compound & space group & case & theory & remark & calculated band gap [eV] & measured \\
\hline
Cd$_{2}$HgS$_{2}$Te & I-4m2 & - & sX-LDA & - & 0.6 & - \\
LaTlSeTe(11-20) surface & R3m & 4.5 Å thin film & HSE12s+SOC & - & 2.6 & - \\
Sn$_{2}$HgBi$_{2}$(100) surface & P-1 & 17.6 Å thin film & hybrid DFT (HSE06) & - & 0.0 & - \\
ordered In$_{0.6}$Ga$_{0.4}$As & C2 & - & hybrid DFT (HSE06) & - & 0.7 & - \\
cadmium oxide(110) surface & I4/mcm & 10.8 Å thin film & OFR2 & doubtful: the gap is so narrow that the bands may be crossed or inverted & 0.1 & bulk CdO (phase not stated): band gap 0.84 eV (low-temperature data where available) \\
TiWCu & P4/nmm & (100) surface, 7.8 Å film & r²SCAN+D3(BJ) & - & 0.0 & - \\
Rh$_{5}$Zn & P4/mmm & - & hybrid DFT (HSE06) & - & 0.0 & - \\
Lu$_{2}$V$_{3}$O$_{8}$ & C2/m & - & PBEsol+DMFT & - & 0.0 & - \\
zinc germanate & I-42d & - & hybrid DFT (HSE06) & - & 3.9 & Zn2GeO4 (R-3): band gap 4.68 eV \\
Cd$_{2}$Mn$_{3}$O$_{8}$ & C2/m & - & hybrid DFT (HSE06) & not the ground state & 3.2 & - \\
La$_{2}$PtGa(010) surface & P2$_{1}$/m & 8.6 Å thin film & hybrid DFT (HSE06) & - & 0.0 & - \\
ZrCo$_{2}$Ni$_{4}$ & - & slab cut parallel to the (101) plane, ca. 11 Å thick, in the ordered crystal's own setting & DFT-PBEsol & - & 0.0 & - \\
Mn$_{2}$CoZn & - & slab cut parallel to the (110) plane, t ≈ 8 Å, outermost Zn atoms replaced with Ge & hybrid DFT (HSE06) & - & 0.0 & - \\
Pd$_{5}$Ge(110) surface & C2/m & 4.4 Å thin film & DFT-PBEsol & - & 0.0 & - \\
Fe$_{8}$Sn(001) surface & I4/mmm & 5.3 Å thin film & hybrid DFT (HSE06) & - & 0.0 & - \\
Ca$_{5}$Mg$_{4}$Y(101) surface & P4/mmm & 3.8 Å thin film & hybrid DFT (HSE06) & - & 0.0 & - \\
ordered Zr$_{0.5}$Ti$_{0.5}$Se$_{2}$ & C2/m & 2D sheet, 2-layer & HSE06+D3(BJ) & - & 0.5 & - \\
RbSnInCl$_{6}$ & P312 & - & DFT (r2SCAN) & - & 3.1 & - \\
YPtPdIn(110) surface & F-43m & 9.5 Å thin film & DFT-PBEsol & - & 0.0 & - \\
CrIrGa2 & Fm-3m & (110) surface, 10.7 Å film & WC & - & 0.0 & - \\
KNaSr$_{2}$Br$_{6}$ & R3 & - & PBEsol+D3 & - & 4.6 & - \\
Ti2HgBr4 & C2/m & (010) surface, 3.4 Å film & DFT-PBEsol & - & 0.2 & - \\
MnPtSeS$_{3}$ & Pm & - & rev-vdW-DF2 & not the ground state; doubtful: it relaxed to a cell whose proportions differ from the given one's by over 8% & 0.0 & - \\
MoNi2Zn & P4/mmm & - & BEEF-vdW & - & 0.0 & - \\
scandium(III) telluride(11-20) surface & R-3 & 7.0 Å thin film & HSEsol & - & 1.7 & - \\
Ti$_{2}$Ni$_{2}$Sn(100) surface & P4$_{2}$/mnm & 10.1 Å thin film & HISS & - & 0.0 & - \\
Ru$_{2}$Co$_{2}$NiAl$_{5}$ & Amm2 & - & hybrid DFT (HSE06) & - & 0.0 & - \\
BaAu5 & P6/mmm & (10-10) surface, 16.0 Å film & DFT-PBEsol & - & 0.0 & bulk BaAu5 (P6/mmm): band gap 0 eV (a metal, no gap) \\
CsScMnBr$_{6}$ & P312 & - & hybrid DFT (HSE06) & - & 4.1 & - \\
CaTiF6 & C2/m & (100) surface, 12.3 Å film & DFT-PBEsol & - & 4.6 & - \\
GeSi$_{2}$(110) surface & I4$_{1}$/amd & 6.9 Å slab, dangling bonds saturated with H & hybrid DFT (HSE06) & - & 2.4 & - \\
Ni2AuIn & I-4m2 & (100) surface, 3.8 Å film & hybrid DFT (HSE06) & - & 0.0 & - \\